Computed values

- LaYPtAg (F-43m): r²SCAN electronic density of states at the Fermi level N(EF) 0.67 per eV per atom
- tetragonal Pt5TlSi (P4/mmm): r²SCAN platinum 5d density of states at the Fermi energy per eV per platinum atom 0.44, thallium 6s density of states at the Fermi energy per eV per thallium atom 0.15, thallium 6p density of states at the Fermi energy per eV per thallium atom 0.12, silicon 3p density of states at the Fermi energy per eV per silicon atom 0.25
- monoclinic Bi2MnBr8 (C2/m): r²SCAN+U+rVV10 electron band mass 0.67 m_0
- monoclinic La3CoBi (Pm): r²SCAN+rVV10 electronic density of states at the Fermi level N(EF) 0.60 per eV per atom
- monoclinic ordered Hf0.5Zr2.5C2 (C2/m): r²SCAN formation energy -0.83 eV/atom
- rhombohedral BiMgFe2O6 (R3): r²SCAN+U electronic density of states at the Fermi level N(EF) 0.068 per eV per atom
- orthorhombic barium cuprate (Cmcm): r²SCAN avg. Bader vol. (Ba) 23.9 Å3, avg. Bader vol. (Cu) 13.2 Å3, avg. Bader vol. (O) 14.4 Å3
- hexagonal ordered Ba0.5Sr0.5As (P-62m): r²SCAN+rVV10 shifted to the HSE06 gap refractive index for 589 nm light polarised normal to the c axis 2.92, refractive index for 589 nm light polarised parallel to the c-axis 4.12
- SrScPt2Zn2 (P-3m1): r²SCAN strontium 4d density of states at the Fermi energy per eV per strontium atom 0.67, scandium 3d density of states at the Fermi energy per eV per scandium atom 1.37, platinum 5d density of states at the Fermi energy per eV per platinum atom 0.18, zinc 3d density of states at the Fermi energy per eV per zinc atom 0.008
- ZrCrMn (Imma): r²SCAN abs. cross section per particle volume (small sphere in water, 400–700 nm) 13 μm²/μm³, abs. cross section per particle volume (small sphere in water, 700–1350 nm) 4.6 μm²/μm³
- triclinic C8H20Cu4N2O18P4 (P-1): r²SCAN+rVV10 electron density-of-states effective mass 15 m_0, Nc at 300 K 1.4e+21 cm⁻³, energy distance to the next-lowest conduction band with the same spin orientation 0.00 eV, effective mass of holes 48 m_0, hole DOS effective mass 11 m_0, valence band effective density of states Nv at 300 K 9.3e+20 cm⁻³
- orthorhombic CsCd2Cl5 (Cmcm): r²SCAN+rVV10 theoretical band-gap energy 3.48 eV